Computed values

| formula | symmetry | case | method | work function [eV] |
|---|---|---|---|---|
| Ca4Mg | I4/m | (100) surface, 9.6 Å film | DFT-PBEsol | 2.72 |